Simulation summary

We ran HISS+SOC on the (001) facet of orthorhombic Ni₂SnSb in Pmmn (slab thickness = 13.5 Å) (remark: doubtful) and found that its work function is 4.5 eV. We ran optB86b-vdW on the (0001) facet of hexagonal TaZn₃ in P6₃/mmc (slab thickness = 11.1 Å) and found that its work function is 4.4 eV. We ran DFT (LDA) on the (010) facet of orthorhombic Hf₅Ga in Cmmm (slab thickness = 19.6 Å) and found that its work function is 4.4 eV. We ran optB88-vdW on the (100) surface of Sr8Ag in I4/mmm (20.5 Å film) and found that its work function is 2.6 eV. We ran DFT (PBEsol) on the (10-10) surface of La3CoGa3Ge2 in P-62m (6.2 Å film) and found that its work function is 3.3 eV. We ran r2SCAN+SOC on the (110) surface of RhSn4 in Ccce (11.1 Å film) and found that its work function is 4.3 eV. We ran DFT (r2SCAN) on the (101̄0) facet of hexagonal MnSn in P6/mmm (slab thickness = 7.7 Å) and found that its work function is 4.3 eV. We ran DFT (PBEsol) on the (101̄0) facet of hexagonal Ca₃Ag₃As₂Sb in P6̄2m (slab thickness = 6.2 Å) (remark: doubtful) and found that its work function is 2.9 eV. When the (010) facet of orthorhombic BaIr₂Sn₂ in Fddd (slab thickness = 8.6 Å) is calculated with hybrid DFT (HSE06), the work function is 3.6 eV. When the (100) surface of Zr2TaSi2 in P4/mbm (17.1 Å film) is calculated with DFT (PBEsol), the work function is 3.8 eV. We ran r2SCAN+rVV10 on the (001) surface of VPt3 in P21/m (8.9 Å film) (remark: doubtful) and found that its work function is 5.4 eV. When the (110) facet of monoclinic W₅Cr in C2/m (slab thickness = 8.9 Å) is calculated with DFT (r2SCAN), the work function is 4.0 eV.